Li1 O1 Te1 Y1 [#156] | PBE | directional harmonic mean hole mass ⟨1/mh*⟩⁻¹ 0.354 mₑ